HSE06 run on alpha-gallium(III) nitride, interstitial Au atom, lowest formation energy configuration for each q (remark: a charge isn't stable at this strain; not checked against measurements) finished: transition level above the valence band top at a hydrostatic volume change of +1.5% (+1/0) = 3.159 eV, transition level above the valence band top at -2% biaxial strain in the (001) plane (+1/0) = 3.466 eV
ωB97M-V//r2SCAN+rVV10 run on fluorine adatom on bare amorphous HfO2, surface concentration 0.84E14 cm-2 (remark: not checked against measurements; one small patch, and a learned potential made the glass) finished: adsorption energy (negative if bound) = -3.14 eV, adsorption energy (against half a free F2 molecule) = -2.32 eV
r2SCAN ΔSCF on r2SCAN+rVV10 geometries run on Ir(111), with a quarter layer of O in fcc hollows (2×2), surface Ir atom (bonded to 9 Ir, and to 2 Si of the adsorbate; 1.3 Å below the adsorbate-free surface's top heavy atom) beside reacted Si2H6 (split into HOSi (with O from the slab, on Ir), 4 × H (on Ir) and SiH (on Ir and O)), coverage 0.98 per nm² (remark: its lab check passed, but had no case like this; other products may be lower) finished: core-level Ir 4f7/2 binding energy (from the Fermi level, calibrated to one measured line) = 60.37 eV, core-level Ir 4f7/2 binding-energy shift (relative to the substrate's own line) = -0.44 eV, initial-state part of the Ir 4f7/2 shift (relative to the substrate's own line) = -0.44 eV, final-state (screening) part of the Ir 4f7/2 shift (relative to the substrate's own line) = 0.00 eV
RPBE//rev-vdW-DF2 run on AlH(CH3)2Br* + ScBr2* → Al(CH3)2Br* + ScHBr2* step on the (111) surface of Al3Sc with mixed Al/Sc termination (remark: this method puts whole depositions too far uphill) finished: reaction energy (each species adsorbed separately) = -0.11 eV
RPBE//r2SCAN+rVV10 run on (101) surface of α-cristobalite SiO2 with 4.9 Q³ silanols per nm², reaction O-Zr(C5H5)(NMe2)2* + NH2 → O-Zr(C5H5)(NMe2)(NMeCH2)* + NH3 (hydrogen abstraction by a radical; following O-H* + ZrCp(NMe2)3 → O-Zr(C5H5)(NMe2)2* + HNMe2; the grafted Zr is bonded to one O of the surface), lateral cell size 1.63 nm² (remark: not checked against measurements; depends by tenths of an eV on whether the radical is hydrogen-bonded; depends on whether the radical takes a hydrogen bond) finished: activation barrier (from the adsorbed state) = 0.03 eV, transition-state energy (relative to the separated reactants) = -0.04 eV, reverse barrier (from the adsorbed products) = 1.17 eV, overall barrier (largest rise from any state to a later one, desorption included) = 0.28 eV
r2SCAN run on interface model 3 of SiO2 on Si(001), Si dangling bond (backed by three Si, a model of the Pb1 centre) near the interface, 1.0 Å into the Si from interface 1, total charge +1, reaction: Si-H → bare Si + H in a nearby bond (remark: one path at one site in one model; only H's modes are counted; the same calculation in HSE06 missed its lab check) finished: zero-point correction to the forward barrier (with hydrogen) = -0.068 eV, zero-point correction to the forward barrier (with deuterium) = -0.048 eV, zero-point correction to the reverse barrier (with hydrogen) = -0.050 eV, zero-point correction to the reverse barrier (with deuterium) = -0.035 eV, zero-point correction to the reaction energy (with hydrogen) = -0.018 eV, zero-point correction to the reaction energy (with deuterium) = -0.013 eV
r2SCAN-D4//PBE0-D3(BJ) run on gas-phase reaction SiH2(NHtBu)2 + NH3 → SiH(NH2)(NHtBu)2 + H2 (remark: not checked against measurements; the barrier from the reactants' complex may be much higher) finished: activation enthalpy at 298 K (one step, from separated reactants) = 119.8 kJ/mol
rev-vdW-DF2 run on the reaction 31 NiCp2(g) + 12 SiHCl3(g) + 167 H2(g) → Ni31Si12(s) + 155 C2H4(g) + 36 HCl(g) (remark: this method missed its lab check, putting depositions too far uphill) finished: electronic reaction energy = -29.47 eV, reaction free energy with each gas at 1 bar (200 °C) = -18.89 eV, reaction free energy with each gas at 1 bar (300 °C) = -21.21 eV, reaction free energy with each gas at 1 bar (400 °C) = -22.89 eV